Calculated properties

The (11-20) surface of PdNiCu2 [R-3m] (5.2 Å film) was studied in DFT-PBEsol, where its DOS near EF (about ±0.2 eV) equals 1.022 states/eV per atom, its spin polarisation near the Fermi level equals -59.69 % and its maximum atom-resolved spin moment equals 0.577 Bohr magnetons.

Within DFT-PBEsol, the Ni-In compound Ni7In3 [C2/m, No. 12] (remark: doubtful: the average over energy may be far from the value at the Fermi level itself, and can even change the other way) is found to have a DOS near EF (about ±0.2 eV) of 0.759 states/eV per atom.

The (110) surface plane of Sc-Pd-Ag compound Sc2PdAg [P4/mmm, No. 123] (9.4 Å film) was studied in vdW-DF3-opt2, where its DOS near EF (about ±0.2 eV) equals 0.934 states/eV per atom.

the Lu-Ag compound LuAg4 [I4/m, No. 87] was studied in DFT-HSE06, where its DOS near EF (about ±0.2 eV) equals 0.271 states/eV per atom.

Within DFT-HSE06, the (001) surface plane of Y5Bi4S (yttrium bismuth sulfide) [I4/m, No. 87] (9.2 Å film) is found to have a DOS near EF (about ±0.2 eV) of 0.235 states/eV per atom.

Within DFT-PBEsol, a thin (100)-oriented layer of BaFeSi3 (barium iron silicide) (about 8 Å thick (on the ordered crystal's own axes), with Cu for the outermost Fe) is found to have a DOS near EF (about ±0.2 eV) of 0.496 states/eV per atom.

Within DFT-PBEsol, the (11-20) surface plane of WMoGe2 (tungsten molybdenum germanide) [P-6m2, No. 187] (6.3 Å film) is found to have a DOS near EF (about ±0.2 eV) of 0.691 states/eV per atom.

the Ba-Au compound Ba2Au3 [R-3m, No. 166] was studied in DFT-HSE06, where its DOS near EF (about ±0.2 eV) equals 0.472 states/eV per atom.

Within DFT-PBEsol, the (010) surface of Pd4AuIn [C2/m] (5.9 Å film) is found to have a DOS near EF (about ±0.2 eV) of 0.849 states/eV per atom.

The (010) surface plane of Ag-Al compound Ag5Al [Cmmm, No. 65] (6.0 Å film) was studied in DFT-HSE06, where its DOS near EF (about ±0.2 eV) equals 0.351 states/eV per atom.

The (11-20) surface of TiMoC [R3m] (7.5 Å film) was studied in DFT-HSE06 (remark: doubtful: the cells may differ in a second way, such as a distortion that only some of them made, so their differences needn't come from the stated change), where its DOS near EF (about ±0.2 eV) equals 0.455 states/eV per atom.

The (11-20) surface plane of Nb2CuC MAX phase (7.8 Å film) was studied in DFT-HSE06, where its DOS near EF (about ±0.2 eV) equals 0.504 states/eV per atom.

Within HISS, the (110) surface plane of Mn-Fe-Ni compound Mn3Fe3Ni4 [P4/mmm, No. 123] (5.2 Å film) is found to have a DOS near EF (about ±0.2 eV) of 0.164 states/eV per atom, a spin polarisation near the Fermi level of 57.24 % and a maximum atom-resolved spin moment of 4.288 Bohr magnetons.

Within HSE03, the (100) surface plane of Mg-Zn compound Mg3Zn2 [Immm, No. 71] (6.6 Å film) (remark: doubtful) is found to have a DOS near EF (about ±0.2 eV) of 0.394 states/eV per atom.

Within HSE03, TaNbWSi6 (tantalum niobium tungsten silicide) [Fmm2, No. 42] is found to have a DOS near EF (about ±0.2 eV) of 0.225 states/eV per atom.

Within r2SCAN+SOC, the (11-20) surface plane of ZrNbW2N4 (zirconium niobium tungsten nitride) [P-6m2, No. 187] (4.4 Å film) is found to have a DOS near EF (about ±0.2 eV) of 0.451 states/eV per atom.

The (110) surface of TiAuZn2 [F-43m] (6.6 Å film) was studied in rev-vdW-DF2, where its DOS near EF (about ±0.2 eV) equals 0.768 states/eV per atom.

The (100) surface of MoSn5 [I4/mcm] (7.1 Å film) was studied in DFT-HSE06 (remark: doubtful), where its DOS near EF (about ±0.2 eV) equals 0.384 states/eV per atom.

A thin (100)-oriented layer of Y-Ru-Ni compound Y4Ru3Ni (about 7 Å thick ({110} on the underlying cubic axes), with Pt for the outermost Ni) was studied in DFT-r2SCAN, where its DOS near EF (about ±0.2 eV) equals 0.927 states/eV per atom.

Within DFT-HSE06, the (110) surface of NbCr [Pm-3m] (4.3 Å film) is found to have a DOS near EF (about ±0.2 eV) of 0.807 states/eV per atom, a spin polarisation near the Fermi level of -22.79 % and a maximum atom-resolved spin moment of 3.038 Bohr magnetons.

The (010) surface plane of Sr3In4Ge2 (strontium indium germanide) [C2/m, No. 12] (4.6 Å film) was studied in DFT-HSE06, where its DOS near EF (about ±0.2 eV) equals 0.651 states/eV per atom.

The (001) surface plane of Nb-Au compound Nb4Au [C2/m, No. 12] (16.2 Å film) was studied in DFT-HSE06, where its DOS near EF (about ±0.2 eV) equals 0.726 states/eV per atom.

The (101) surface of CeSbTe [P4/nmm] (7.8 Å film) was studied in PBEsol+SOC, where its DOS near EF (about ±0.2 eV) equals 2.980 states/eV per atom, its maximum atom-resolved spin moment equals 0.743 Bohr magnetons and its magnitude of the largest atomic orbital magnetic moment equals 0.894 Bohr magnetons.

The (100) surface of TiCo5 [Cmmm] (3.5 Å film) was studied in DFT-PBEsol (remark: doubtful), where its DOS near EF (about ±0.2 eV) equals 1.222 states/eV per atom, its spin polarisation near the Fermi level equals -55.94 % and its maximum atom-resolved spin moment equals 1.543 Bohr magnetons.

Within vdW-DF-cx, the (11-20) surface of AuCu5Sn6 [R-3] (7.2 Å film) (remark: doubtful) is found to have a DOS near EF (about ±0.2 eV) of 0.625 states/eV per atom.

Within optB88-vdW, the (111) surface plane of palladium (4.5 Å film) is found to have a DOS near EF (about ±0.2 eV) of 2.576 states/eV per atom.

The (10-11) surface plane of Nb-Cu compound Nb6Cu7 [R-3m, No. 166] (4.2 Å film) was studied in DFT-PBEsol, where its DOS near EF (about ±0.2 eV) equals 0.798 states/eV per atom.

The (110) surface plane of Ti-Ag-Cu-Al compound TiAgCuAl [P4mm, No. 99] (4.0 Å film) was studied in TM, where its DOS near EF (about ±0.2 eV) equals 1.106 states/eV per atom.

Within GAM, LaZn2In [Pmma] is found to have a DOS near EF (about ±0.2 eV) of 0.489 states/eV per atom.

The (100) surface plane of Ti-Pd-Cu compound TiPd5Cu2 [I4/mmm, No. 139] (9.8 Å film) was studied in DFT-r2SCAN, where its DOS near EF (about ±0.2 eV) equals 0.332 states/eV per atom.

The (110) surface of WMn2Ga [Fm-3m] (6.2 Å film) was studied in DFT-HSE06 (remark: doubtful: the cells may be in different spin or electronic states, so their differences needn't come from the stated change), where its DOS near EF (about ±0.2 eV) equals 0.379 states/eV per atom, its spin polarisation near the Fermi level equals 24.33 % and its maximum atom-resolved spin moment equals 3.784 Bohr magnetons.

Within rMS-RPBEl, a thin (100)-oriented layer of dititanium carbide (about 10 Å thick, with Zr for the outermost Ti) is found to have a DOS near EF (about ±0.2 eV) of 0.714 states/eV per atom, a spin polarisation near the Fermi level of 12.81 % and a maximum atom-resolved spin moment of 0.249 Bohr magnetons.